Simulation summary

Crystal  System  Theory  Remark  Result
bare tetragonal SrTiO3(001), SrO-ended  ordered monolayer of the thiol C8H18S (R-SH → RS* + H*, R = octyl, H* on a surface anion), 4.95 molecules per nm², 3 per cell  rev-vdW-DF2  not checked against measurements; protons moved, so the layer isn't quite the equation's product  reaction energy per molecule relative to the uncoated surface and gas-phase molecules (negative = favorable) -1.71 eV; energy change per unit area on reaction of the gas with the uncoated surface (negative if energy is released) -8.5 eV/nm²
bare Rh(111)  ordered monolayer of the phosphonic acid C12H24F3O3P (R-PO(OH)2 → RPO3H* + ½ H2, R = 12,12,12-trifluorododecyl), 4.6 molecules per nm², 2 per cell  optB88-vdW on rev-vdW-DF2 geometries  not checked against measurements  reaction energy per molecule relative to the uncoated surface and gas-phase molecules (negative = favorable) -2.94 eV